Calculations on the SrLaIr2Ge4(010) surface [No. 38] (8.8 Å thick film) with DFT (PBEsol) yield a surface energy of 1.21 J/m2.
With PET-OMAD-S (machine-learned potential), we obtain for the (100) surface of PbSnO3 [C2/m] (12.5 Å film) a surface energy of 0.36 J/m2.
With r2SCAN meta-GGA, we obtain for the (11-20) surface of AuIn2SnBi [P3m1] (6.8 Å film) a surface energy of 0.49 J/m2.
Calculations on the RuAl8(001) surface [No. 139] (7.8 Å thick film) with r2SCAN+SOC yield a surface energy of 1.30 J/m2.
Calculations on the perovskite GdTiO3(100) surface (11.2 Å thick film) with DFT (PBEsol) (remark: doubtful) yield a surface energy of 1.32 J/m2.
With MACE-MPA-0 (machine-learned potential), we obtain for the IrNi2Sb6(11-20) surface [No. 162] (9.9 Å thick film) a surface energy of 0.82 J/m2.
With DFT (PBEsol), we obtain for the ZrAgZn2(110) surface [No. 225] (6.8 Å thick film) a surface energy of 1.55 J/m2.
Calculations on the (10-10) surface of Sn2NiF6 [P-3] (15.2 Å film) with DFT (PBEsol) yield a surface energy of 0.18 J/m2.
Calculations on the NbAlC(110) surface [No. 129] (6.6 Å thick film) with r2SCAN+rVV10 yield a surface energy of 1.33 J/m2.
With DFT (PBEsol), we obtain for the (11-20) surface of Co5Cu [P-6m2] (3.7 Å film) a surface energy of 2.80 J/m2.
Calculations on the Sc3Ru2Ni(110) surface [No. 123] (4.5 Å thick film) with vdW-DF3-opt2 (remark: doubtful: it includes the strain energy of another functional's geometry) yield a surface energy of 1.95 J/m2.
With r2SCAN meta-GGA, we obtain for the In3Se2S2(010) surface [No. 12] (5.8 Å thick film) a surface energy of 0.49 J/m2.
With SevenNet-0 (machine-learned potential), we obtain for the ZrNiAuAl(11-20) surface [No. 164] (10.6 Å thick film) a surface energy of 1.20 J/m2.
Calculations on the (100) surface of ZrBi [P4/nmm] (11.9 Å film) with PET-OMAD-S (machine-learned potential) yield a surface energy of 1.28 J/m2.
With PET-OMat-S+D3(BJ) (machine-learned potential), we obtain for the chalcopyrite GaAlAs2(110) surface (10.0 Å thick film) a surface energy of 0.89 J/m2.
Calculations on the CrIr5(110) surface [No. 123] (5.7 Å thick film) with r2SCAN meta-GGA yield a surface energy of 3.00 J/m2.
With PET-OMat-S (machine-learned potential), we obtain for the MnAl2(010) surface [No. 70] (9.8 Å thick film) a surface energy of 1.96 J/m2.
Calculations on the TaWN2(110) surface [No. 36] (4.1 Å thick film) with HSE06 hybrid DFT (remark: doubtful: it includes the strain energy of another functional's geometry) yield a surface energy of 2.68 J/m2.
Calculations on the Al2PSb(11-20) surface [No. 160] (10.3 Å thick film) with HSE06 hybrid DFT yield a surface energy of 0.60 J/m2.
Calculations on the Y5ScN6(010) surface [No. 12] (5.1 Å thick film) with r2SCAN+rVV10 yield a surface energy of 2.89 J/m2.
With TM, we obtain for the (10-11) surface of V3Ru2Ga2 [R-3m] (3.6 Å film) (remark: doubtful: it includes the strain energy of another functional's geometry) a surface energy of 3.15 J/m2.
Calculations on the (10-10) surface of TiCu3Al2 [P63/mmc] (10.6 Å film) with r2SCAN+rVV10 yield a surface energy of 2.20 J/m2.
Calculations on the PtAu3(100) surface [No. 139] (4.1 Å thick film) with EAM (force field) yield a surface energy of 0.56 J/m2.
With HSE06 hybrid DFT, we obtain for the YbFe4Ge2(100) surface [No. 136] (10.6 Å thick film) (remark: doubtful: it includes the strain energy of another functional's geometry) a surface energy of 1.37 J/m2.
Calculations on the HfTiB4(100) surface [No. 119] (9.5 Å thick film) with HSE03 (remark: doubtful: it includes the strain energy of another functional's geometry) yield a surface energy of 3.89 J/m2.
Calculations on the RbTmO2(11-20) surface [No. 166] (3.4 Å thick film) with PET-OMat-S (machine-learned potential) yield a surface energy of 0.66 J/m2.
Calculations on the CsSnFBr2(010) surface [No. 11] (13.1 Å thick film) with HSE06 hybrid DFT yield a surface energy of 0.11 J/m2.
With HSE06 hybrid DFT, we obtain for the (010) surface of Zr2Ta3Ge4 [P21/c] (13.9 Å film) (remark: doubtful: it includes the strain energy of another functional's geometry) a surface energy of 2.28 J/m2.
Calculations on the IrRh(010) surface [No. 59] (11.4 Å thick film) with rev-vdW-DF2 (remark: doubtful: it includes the strain energy of another functional's geometry) yield a surface energy of 3.06 J/m2.
With optB88-vdW, we obtain for the PdPt3Ge2(010) surface [No. 26] (15.2 Å thick film) (remark: doubtful: it includes the strain energy of another functional's geometry) a surface energy of 1.28 J/m2.
With SevenNet-0 (machine-learned potential), we obtain for the Pd2Ni(100) surface [No. 139] (5.4 Å thick film) a surface energy of 1.48 J/m2.
Calculations on the (010) surface of Ga3BNAs3 [Cm] (9.1 Å film) with r2SCAN+rVV10 (remark: doubtful: it includes the strain energy of another functional's geometry) yield a surface energy of 0.44 J/m2.